the study of adsorption in HSE06+D4 (starting from r2SCAN's structures) gives beta1-AlCu3(110) an adsorption energy E_ads of COOH calculated using HSE06 with the D4 dispersion correction of -1.10 eV, a HSE06+D4 adsorption energy difference (COOH minus HCOO) of 0.92 eV and an adsorption energy E_ads of HCOO calculated using HSE06 with the D4 dispersion correction of -2.03 eV.